Simulation summary

compound & system & functional & remark & dissociation energy at 0 K [eV] \\
\hline
the gas-phase dissociation LaCl2(SH)⁻ → LaCl2 + SH⁻ & - & ωB97M-V//ωB97X-D3(BJ) & not checked against measurements & 3.08 \\
gas-phase dissociation Ta(NtBu)(NH2)⁺ → Ta(NH2)⁺ + NtBu & - & ωB97M-V//ωB97X-D3(BJ) & not checked against measurements; a ground state's spin is unsure & 6.34 \\
gas-phase fragmentation of the COBr$_2$⁻ anion to Br⁻ and neutral COBr & - & ωB97M-V//ωB97X-D3(BJ) & not checked against measurements & 0.93 \\
gas-phase dissociation NbEtCl4⁺ → NbEtCl3 + Cl⁺ & - & ωB97M-V//ωB97X-D3(BJ) & not checked against measurements & 7.32 \\
gas-phase dissociation ZnCl(Me-amd)⁻ → Zn(Me-amd) + Cl⁻ & Me-amd: N,N'-dimethylacetamidinato & ωB97M-V//ωB97X-D3(BJ) & not checked against measurements & 1.20 \\
dissociation of IrBr(CO)$_3$⁻ into Ir(CO)$_3$⁻ and Br in the gas phase & - & ωB97M-V//ωB97X-D3(BJ) & not checked against measurements & 2.63 \\
gas-phase fragmentation of precursor ion In(SiH$_3$)$_2$⁺ to product ion In(SiH$_3$)⁺ and neutral SiH$_3$ & - & ωB97M-V//ωB97X-D3(BJ) & not checked against measurements & 2.46 \\
gas-phase dissociation SnMe3(NH2)⁺ → SnMe2(NH2) + CH3⁺ & - & ωB97M-V//ωB97X-D3(BJ) & not checked against measurements & 4.44 \\